Compound; Symmetry; Theory; Electron mass within layers [m_e]; Electron density of states mass [m_e]; Effective density of conduction states at 300 K [per cm³]; Distance to the next conduction band [eV]; Hole mass [m_e]; Hole mass within layers [m_e]
GaSeF; Pnnm; r2SCAN+rVV10; 0.26; 0.29; 3.9e+18; 0.51; 1.2; 4.3